First-principles data

crystal  symmetry  case  method  remark  result
gaseous ScCl2(OiPr)  -  name: dichloro(isopropoxo)scandium  ωB97M-V//ωB97X-D3(BJ)  -  cation relaxation energy (E_relaxed − E_neutral geometry) -0.75 eV; E(anion//anion) − E(anion//neutral) -0.26 eV
electron-induced loss of a singly charged chlorine cation from gas-phase SiH2ClI leaving neutral SiH2I and 2 free electrons  -  -  ωB97M-V//ωB97X-D3(BJ)  not checked against measurements  minimum energy thermochemically required for the reaction at 0 K 17.63 eV
breakdown of CF3C(O)2CHC(O)CF(O)O already adsorbed on copper (111) into CF3C(O)2CHCO* and OCFO*  -  -  harmonic transition-state theory on rev-vdW-DF2  this method missed its lab check on barriers  log10(k_f/s⁻¹) at 200 °C 8.1; log10(k_f/s⁻¹) at 300 °C 9.1; log10(k_f/s⁻¹) at 400 °C 9.8; common logarithm of the rate constant of the back reaction in s⁻¹ per site, at 300 °C and unit coverages -2.7
4H-silicon carbide  P63mc  C self-interstitial neighboring a C self-interstitial (C_i–C_i), 4H polytype, charge +1, spin 1/2, about Cs symmetry, nucleus: C with 1 C at 1.39 Å and 3 Si at 1.88 to 1.89 Å, 1.39 Å from the atom with the most spin  DD-PBE0 on HSE06 geometries  -  isotropic HFCC for ¹³C -0.11 MHz; axial component b of the carbon-13 hyperfine tensor (A∥ = a + 2b) 10.8 MHz; Voronoi spin population of the atom 0.096 electrons
the reaction Ti(N(CH3)2)3(Cp)* → Ti(CH3NCH2)(N(CH3)2)2(Cp)* + H* on Al-terminated γ-TiAl(110)  -  -  harmonic transition-state theory on RPBE//rev-vdW-DF2  -  common logarithm of the rate constant of the back reaction in s⁻¹ per site, at 300 °C and unit coverages 4.1; log10 of the fraction of gas-phase collisions with the surface that lead to reaction at 300 °C -25.0
(-111) facet of monoclinic HfO2 hydroxylated to 2.3 terminal and 2.3 bridging OH sites per nm²  -  gain peak (mostly the O-H stretch of hydrogen-bonded OH bonded to two Hf; the lower in wavenumber of 2 such) in the infrared difference spectrum (after less before, reacting groups only, field normal to the surface, 20 cm-1 line width) of the step O-H* + MoO2Cl2 → O-MoO2Cl* + HCl, 1.3 nm² per periodic cell  r2SCAN+rVV10  not checked against measurements; the product may have lower forms  height-matched single-line IR intensity gained per simulation cell 21 km/mol
amorphous form of In2O3  -  O atom (bonded to 4 In; 3.22 Å from the defect) at interstitial H (charge -1; as H on metal; nearest metals In at 1.8 Å, In at 2.0 Å, In at 2.8 Å, In at 3.2 Å and In at 3.3 Å)  r2SCAN  not checked against measurements; a learned potential made the glass; usually not the lowest form at this charge; without the cell's charged background, about 0.2 eV higher per unit of positive charge; with the core hole its sign may differ  initial-state contribution to the O 1s binding energy shift from the average over O atoms in the defect-free film 0.17 eV; defect-induced initial-state shift in the O 1s binding energy of the same atom 0.04 eV
silicon-I  -  In substitutional neighboring a monovacancy (InSi–VSi), charge -2, spin 1/2, about C2h symmetry, nucleus: Si with 4 Si at 2.35 to 2.37 Å, 2.35 Å from the atom with the most spin, mean of 4 alike  PBEsol on HSE06 geometries  -  Voronoi spin population of the atom 0.017 electrons
substitutional O on the Rh site 0.5 Å below the Si-terminated (011) surface of MnP-type RhSi  -  lattice parameters b < a < c, O moves off the lattice site on relaxation  BEEF-vdW on rescaled rev-vdW-DF2 geometries  the same calculation in rev-vdW-DF2 missed its lab check on pure metals  substitution energy of O for Rh (O referenced to gas-phase H2O minus H2, Rh to solid Rh) 1.46 eV; E_segr from a like site at 3.3 Å depth to this site (negative if exothermic) -1.19 eV
H3O⁺-mediated hydrolysis of the Si–N bond of the SiO_xN_y model cluster Si(OSiH3)(NH2)2-NHSiH3 in water  -  associative pathway, 3 additional explicit waters, etchant concentration 1 mol/L  ωB97M-V/C-PCM//B3LYP-D4  this method missed its lab check  G(INT4, adduct) − G(separated reactants) at 25 °C -35.5 kJ mol⁻¹; Gibbs free energy of the fifth transition state (3 H transfers) relative to the separated reactants at 25 °C -1.2 kJ mol⁻¹; Gibbs free energy at 25 °C of adduct intermediate Int5 referenced to the infinitely separated reactants -76.9 kJ mol⁻¹; Gibbs free energy of TS6 (Si-N bond cleavage) relative to the separated reactants at 25 °C -53.6 kJ mol⁻¹; ΔG of the product complex vs. separated reactants (25 °C) -99.1 kJ mol⁻¹
the gas-phase dissociative electron attachment e⁻ + TaCl3 → TaCl2 + Cl⁻  -  -  PBE0-D3(BJ)//ωB97X-D3(BJ)  not checked against measurements; a ground state's spin is unsure  minimum energy thermochemically required for the reaction at 0 K 1.23 eV
zinc-blende SiGe  F-43m  Pd on Si's site, an ordered alloy, net spin 0 μB at charge 0 and 1 μB at charge -1  r2SCAN  the same atoms are lower as another defect; the spin is unsure  mass-weighted lattice relaxation ΔQ between the 0 and -1 charge states 4.48 amu^½ Å; maximum atomic displacement between charge states 0 and -1 0.19 Å
HfZrO4  P21  interstitial As, an ordered alloy  r2SCAN with HSE06 band edges  a lower state may be missing  zero-phonon line energy E_ZPL for capture of an electron by the defect with charge +2 3.09 eV; lattice relaxation energy for electron capture by the +2 charge state 1.11 eV; emission bandwidth at room temperature for electron capture by a center of charge +2 0.67 eV
the reaction SiF* + H* → HF* + Si* on Rh(211)  -  -  rev-vdW-DF2  this method missed its lab check  activation energy E_a (reference: reactants adsorbed separately) 1.89 eV
OH-terminated amorphous SiO2 (4.1 OH nm⁻²)  -  reaction [C4H7O2]* + Ru(EtCp)2 → EtCp* + [C4H7O2]Ru(EtCp) (Ru(EtCp)2 = bis(ethylcyclopentadienyl)ruthenium) at a full inhibitor layer of butanoic acid (bound by nPrCOOH + OH* → C4H7O2* + H2O; 3.4 per nm²), 1.45 nm² slab cell, gas phase at 10 Pa  transition-state theory on ωB97M-V//r2SCAN+rVV10  not checked against measurements; a higher saddle may lie on the way; from a constrained structure, not a true saddle; one patch of a glass that a learned potential made; the slab has a lower form; with estimated vibrations  log k (base 10, k in s⁻¹) for the surface reaction from the adsorbed state at 250 °C -30.1
splitting of chemisorbed Al(C2H5)Cl into adsorbed Al(C2H5) and a chlorine adatom on Al-terminated θ-CuAl2(001)  -  -  RPBE//rev-vdW-DF2  -  forward activation barrier from the adsorbed reactant 0.35 eV
*Ru(CO) → *Ru + *CO on Ru(10-11)  -  -  harmonic transition-state theory on optB88-vdW//rev-vdW-DF2  the same calculation in rev-vdW-DF2 missed its lab check on barriers  log10(k_f/s⁻¹) at 200 °C 11.8; log10(k_f/s⁻¹) at 300 °C 12.0; log10(k_f/s⁻¹) at 400 °C 12.1; common logarithm of the rate constant of the back reaction in s⁻¹ per site, at 300 °C and unit coverages 11.0
clean W(110)  -  bis(cyclopentadienyl)dimethylhafnium adsorbed on a full inhibitor layer of 3-hexyne (bound by hexyne → C6H9* + ½ H2; 3.4 per nm²), less one molecule per cell,, 1.48 nm² slab cell, gas phase at 10 Pa  transition-state theory on optB88-vdW//r2SCAN+rVV10  not checked against measurements; with estimated vibrations  log10 of the equilibrium fractional coverage by the intact molecule at 250 °C, ignoring reactions -5.7
MnP-type palladium monosilicide  -  (111)-oriented single crystal, current in the (111) plane at 90° to [1-10], completely diffuse boundary scattering at the surfaces  r2SCAN + a Boltzmann size-effect model  not checked against measurements; its bulk resistivity comes from a calculation that missed its lab check  295 K resistivity of a square nanowire, 5 nm × 5 nm cross-section 48.4 micro-ohm cm; 295 K resistivity of a square nanowire, 10 nm × 10 nm cross-section 31.7 micro-ohm cm; 295 K resistivity of a square nanowire, 20 nm × 20 nm cross-section 23.5 micro-ohm cm
oxygen-deficient tetragonal ZrO2 (P42/nmc), 3.12% of O sites vacant with no charge compensation  -  no external stress, supercell composition Zr32O62  r2SCAN+rVV10  this method missed its lab check  ΔE vs. Pca2_1 18.7 meV per formula unit
amorphous In-Ga-Zn oxide (In:Ga:Zn = 10:1:1)  -  O atom (bonded to 4 In; to 3 In without the defect; 3.73 Å from the defect) at an O vacancy (charge 0; the missing O was bonded to 3 In; nearest metals In at 1.8 Å, In at 1.8 Å, In at 3.0 Å, In at 3.2 Å and In at 3.5 Å)  LAK on r2SCAN geometries  such values missed their lab check; a learned potential made the glass  ¹⁷O QCC (C_Q) -2.18 MHz
epsilon1-copper germanide  Pmmn  with b the longer of the a and b axes  TASK  not checked against measurements  resistivity–mean free path product for transport along a, constant-λ approximation 8.63 ×10⁻¹⁶ Ω m²; resistivity–mean free path product for transport along b, constant-λ approximation 9.22 ×10⁻¹⁶ Ω m²; (ρ₀λ)_c, constant mean free path 10.8 ×10⁻¹⁶ Ω m²; direction-averaged ρ₀λ product (constant mean free path approximation) 9.48 ×10⁻¹⁶ Ω m²
β-Ga2O3  C2/m  W on Ga's site, charge +2, spin 1/2, on the Ga site with 6 O at a mean 2.00 Å, about Cs symmetry, nucleus: Ga with 6 O at 1.90 to 2.12 Å, 3.14 Å from the atom with the most spin, mean of 2 alike  r2SCAN on HSE06 geometries  the isotropic part lacks core polarization; in a test radical the isotropic part was over 25% off the all-electron value  gallium-69 contact hyperfine constant 245 MHz; ⁶⁹Ga anisotropic hyperfine parameter b (A∥ = a + 2b) 3.91 MHz
the aqueous equilibrium [Ga(H2O)6]³⁺ + C2H4NO2⁻ ⇌ [Ga(C2H4NO2)(H2O)4]²⁺ + 2 H2O  -  ligand, in any protonation state: glycinate  r2SCAN-D4/SMD//B3LYP-D4 with 12 explicit outer waters  the same calculation in ωB97M-V/SMD missed its lab check; the method's mean absolute error on like measurements is 1.9 log units  log K for binding at 25 °C 8.4